First-principles data

Compound & System & Theory & Pt 6s component of the MO hosting the attached electron after anion rearrangement [%] & Pt 5d component of the MO hosting the attached electron after anion rearrangement [%] & √⟨r²⟩ for the orbital holding the added electron in the rearranged anion [Å] \\
\hline
gaseous Pt(OAc) & name: (acetato)platinum & ωB97M-V//ωB97X-D3(BJ) & 50 & 44 & 1.6 \\